rev-vdW-DF2 run on CH2 on Si-terminated tetragonal MoSi2(112) finished: shortest C-Si distance (adsorbate C, surface Si) = 1.90 Å, C-H bond length of the adsorbed species = 1.10 Å
optB88-vdW run on C2H2 adsorbed on bare C54-TiSi2(001), coverage 0.64 per nm², intact (remark: the thin slab distorts; the surface is metastable, as it has a lower form) finished: shortest adsorbate–surface C–Si distance = 1.87 Å
rev-vdW-DF2 run on CHCHCH adsorbed on Ni/Si-terminated NiSi(111) finished: shortest C-Si distance (adsorbate C, surface Si) = 1.85 Å, length of the longest C-H bond within the adsorbed species = 1.10 Å, longest C-C bond length in the adsorbate = 1.48 Å
rev-vdW-DF2 run on CH2OH adsorbed on the Si-terminated CoSi2(111) surface finished: shortest C-Si distance (adsorbate C, surface Si) = 1.96 Å, length of the longest C-H bond within the adsorbed species = 1.11 Å, C-O bond length of the adsorbed species = 1.41 Å, O-H bond length of the adsorbed species = 0.98 Å